Simulation summary

MgZr₂Au₃ (space group P4/mmm)
functional: DFT (r2SCAN)
volume: 18.9 Å³/atom

Zr₃NbO₈ (space group P-43m)
functional: MACE-MPA-0 (machine-learned potential)
volume: 11.6 Å³/atom

KSnFI₂ (space group P2₁/m), -1.5% (001) biaxial strain
functional: SevenNet-l3i5+D3(BJ) (machine-learned potential)
remark: doubtful: it relaxed to a cell whose proportions differ from the given one's by over 8%
volume: 31.6 Å³/atom

RbNbS₂ (space group P-6m2)
functional: DFT (r2SCAN)
volume: 21.2 Å³/atom